First-principles data

r²SCAN run on tetragonal Zn3IrCa2Ge4 (space group P-4m2, tetragonal) finished: ⟨V_Bader⟩(Ca) = 14.1 Å³, ⟨V_Bader⟩(Ir) = 24.4 Å³, ⟨V_Bader⟩(Zn) = 16.1 Å³, ⟨V_Bader⟩(Ge) = 21.4 Å³